Simulation summary

| compound | system | functional | remark | activation barrier with respect to the separately adsorbed reactants [eV] |
|---|---|---|---|---|
| reaction Ru(CH2CHCH2)2(cod)* + O* → Ru(CH2CHCH2)(cod)* + CH2CHCH2O* on Ru(0001) precovered with 7.5 O per nm² | 1.59 nm² cell, cod: 1,5-cyclooctadiene | RPBE//rev-vdW-DF2 | the barrier may be too high, as the path starts above the reactants' lowest state; only an estimate, as no saddle converged | 2.06 |